Q: What does rev-vdW-DF2 give for Si2H6* → SiH3SiH2* + H* on Si-terminated C54-TiSi2(111) with 8.8 Br/nm² preadsorbed (1.36 nm² cell) (remark: this method missed its lab check on clean surfaces' barriers; the layer has a lower arrangement that the search missed; the surface itself rearranges; the search may have missed a lower arrangement of the layer; may include a further rebuilding of the surface; the layer is metastable; it binds differently on the clean surface)?
A: The ΔΔE_TS (covered − clean, each vs. gas phase) is 1.62 eV.

Q: What does r2SCAN + T-matrix and Boltzmann transport give for a fluorine atom occupying an oxygen lattice site (F_O) in rutile tin dioxide (P4_2/mnm) (charge +1, no free-carrier scattering, averaged over directions) (remark: this method missed its lab check on dopants that give free carriers; the defect's scattering is probably a little low)?
A: The defect concentration for a 10% reduction in lattice thermal conductivity at 300 K is 1.2e+20 cm⁻³.

Task: estimate the PBE0-D3(BJ)/SMD//B3LYP-D4 result for HF-induced splitting of Si(NH2)3-N(CH3)SiH3 (SiCN model cluster) at its Si–N bond with H3O⁺ as co-reactant under aqueous conditions (3 further explicit waters, etchant at 1 mol/L, its parts already together, associative path) (remark: this method missed its lab check).
Answer: free energy of adduct intermediate IM3 with respect to the isolated reactants at 25 °C -145.9 kJ/mol, ΔG_IM4 relative to the sum of the isolated reactants (adduct, T = 25 °C) -116.5 kJ/mol, ΔG‡ of TS5 measured from the separated reactants (H-transfer step, 25 °C) -115.4 kJ/mol, relative free energy ΔG of the adduct IM5 at 25 °C (separated reactants taken as zero) -120.0 kJ/mol, Gibbs free energy of TS6 (Si-N bond cleavage) relative to the separated reactants at 25 °C -102.7 kJ/mol and G(product complex) − G(separated reactants) at 25 °C -196.1 kJ/mol

Task: estimate the r2SCAN on r2SCAN+rVV10 geometries result for intact adsorbed NF3 on clean α-Al2O3(0001) surface (coverage 0.73 per nm²) (remark: at best metastable, as a reacted form is lower).
Answer: change in the vacuum energy level from the adsorbate-free to the adsorbate-covered surface -0.29 eV